amorphous multicomponent oxide with In, Ga and Zn cations in a mole ratio of 4:2:3, O atom (bonded to 2 In and 1 Ga; 3.14 Å from the defect) at an O vacancy holding one H (charge -1; as H on metal; the missing O was bonded to 1 In, 1 Ga and 2 Zn; nearest metals Zn at 1.6 Å, In at 2.0 Å, In at 2.2 Å, Zn at 2.3 Å and Ga at 3.0 Å) by HSE06 on r2SCAN geometries (remark: such values missed their lab check; a learned potential made the glass; it may ionize in a larger cell; metals trap two of the electrons, and in HSE06 such forms are almost never as stable as charge +1) => quadrupole coupling C_Q of ¹⁷O 6.07 MHz
amorphous In2O3, O atom (bonded to 4 In; 3.57 Å from the defect) at interstitial H (charge -1; as H on metal; nearest metals In at 1.8 Å, In at 2.0 Å, In at 2.5 Å, In at 3.3 Å and In at 3.7 Å) by HSE06 on r2SCAN geometries (remark: such values missed their lab check; a learned potential made the glass; usually not the lowest form at this charge) => quadrupole coupling C_Q of ¹⁷O -3.37 MHz
amorphous In-Ga-Zn oxide (In:Ga:Zn = 10:1:1), O atom (bonded to 4 In; 3.67 Å from the defect) at interstitial H (charge +1; as a hydroxyl; nearest metals Ga at 2.4 Å, In at 2.6 Å, In at 2.9 Å, In at 3.1 Å and In at 3.3 Å) by LAK on r2SCAN geometries (remark: such values missed their lab check; a learned potential made the glass; includes a lasting rearrangement of the glass) => quadrupole coupling C_Q of ¹⁷O -2.73 MHz
amorphous InGaZnO4, O atom (bonded to 2 In, 1 Ga and 1 Zn; 3.44 Å from the defect) at interstitial H (charge +1; as a hydroxyl; nearest metals Zn at 2.4 Å, Ga at 2.5 Å, In at 2.8 Å, In at 2.9 Å and Zn at 2.9 Å) by HSE06 on r2SCAN geometries (remark: such values missed their lab check; a learned potential made the glass; includes a lasting rearrangement of the glass) => quadrupole coupling C_Q of ¹⁷O 1.91 MHz